iridarsenite (IrAs$_{2}$), holes by r2SCAN + spin-orbit coupling (remark: The undoped crystal's own electrons and holes change the coefficient by 10 μV/K or more up to 10¹⁸ per cm³ at 900 K, and the second set's often at heavier doping and lower temperature too. Those values hang on the gap, and on giving electrons and holes the same relaxation time. r2SCAN usually makes a gap too narrow. HSE06 gives these bands a gap of 1.28 eV) -> absolute Seebeck coefficient S(T = 300 K) at doping level N = 1e+18 cm⁻³ 505 μV K⁻¹, absolute Seebeck coefficient S(T = 300 K) at doping level N = 1e+19 cm⁻³ 313 μV K⁻¹, absolute Seebeck coefficient S(T = 300 K) at doping level N = 1e+20 cm⁻³ 160 μV K⁻¹, absolute Seebeck coefficient S(T = 300 K) at doping level N = 1e+21 cm⁻³ 76 μV K⁻¹
ordered CdTe$_{0.75}$Se$_{0.25}$ (R3m, #160) by HSE06 + spin-orbit coupling -> intrinsic thermopower at 600 K -478 μV K⁻¹, intrinsic thermopower at 900 K -349 μV K⁻¹
ordered CdTe$_{0.2}$Se$_{0.8}$ (P3m1, #156) by r2SCAN+rVV10 -> E$_{f}$ -0.7 eV atom⁻¹
CaNiSi2 (Cmcm) by r2SCAN -> maximum phonon frequency 428 cm-1, average phonon wavenumber 234 cm-1, Debye temperature from the mean lattice vibrational frequency 449 K, maximum phonon gap width Δω$_{max}$ 34 cm-1, ZPVE 43.5 meV/atom, c$_{v}$ at 298 K 0.574 J g⁻¹ K⁻¹
ZnZrF6 (R-3) by r2SCAN (remark: without LO-TO splitting) -> ω$_{max}$(Γ) 640 cm-1
Ni$_{5}$Sr$_{6}$O$_{15}$ (R32, #155) by r2SCAN+U -> mean on-site force constant Φ$_{ii}$ of Sr 108 N/m, mean on-site force constant Φ$_{ii}$ of Ni 503 N/m, mean on-site force constant Φ$_{ii}$ of O 194 N/m
Ga$_{2}$CaBa$_{2}$P$_{4}$ (C2/m, #12), at 300 K by r2SCAN+rVV10 -> lattice thermal conductivity along the a axis 2.2 W/mK, phonon thermal conductivity along b 4.4 W/mK, lattice part of the thermal conductivity along c 2.2 W/mK
NiW$_{2}$B$_{2}$ (Immm, #71) by r2SCAN + spin-orbit coupling (remark: The undoped crystal's own electrons and holes change the coefficient by 10 μV/K or more up to 10²¹ per cm³ at 300 K, up to 10²¹ at 600 K and up to 10²¹ at 900 K, and the second set's often at heavier doping and lower temperature too. Those values hang on the overlap, and on giving electrons and holes the same relaxation time. r2SCAN can close a real gap. HSE06 gives these bands no gap) -> Seebeck coefficient S$_{a}$ of the undoped material at 300 K 18 μV K⁻¹, Seebeck coefficient S$_{a}$ of the undoped material at 600 K 26 μV K⁻¹, Seebeck coefficient S$_{a}$ of the undoped material at 900 K 23 μV K⁻¹, Seebeck coefficient along b at zero doping and T = 300 K 4 μV K⁻¹, Seebeck coefficient along b at zero doping and T = 600 K 29 μV K⁻¹, Seebeck coefficient along b at zero doping and T = 900 K 42 μV K⁻¹